When the (11-20) surface plane of Co3Pt3Ni (space group R3m) (t_film = 4.0 Å) is calculated with GGA-PBEsol, the theoretical band gap is 0.00 eV.
When the (110) surface of NaO3Cl (space group P213) (9.3 Å film) is calculated with HISS, the electron affinity is 0.88 eV.
We ran r²SCAN on tungsten incorporated on the vanadium sublattice in Zr2TiVC4 (space group R3m) (1 in every 4 substituted) and found that its lattice constant a is 3.184 Å, its lattice constant c is 31.02 Å, its mean distance from the doped site to its 6 nearest neighbours is 2.185 Å and its change in volume per atom is 0.726 %.
When Sr3Pb5O8 (space group Cm) is calculated with vdW-DF-C09 (remark: doubtful: it includes the strain energy of another functional's geometry), the energy of mixing from PbO and SrO in the Pbcm structure is 13.86 meV/atom.